Simulation summary

Formula; Space group; Functional; G [GPa]; Elastic modulus (E) [GPa]; Poisson ratio; Mass density [g/cm^3]; K [GPa]; Elastic anisotropy index Aᵁ
PtMnNi₂O₈; P2/m; r2SCAN+U; 88.1; 220; 0.25; 7.14; 135; 1.4
BaNpP₂O₈; C2/c; DFT-r2SCAN; 30.4; 80.7; 0.33; 5.94; 77.0; 2.5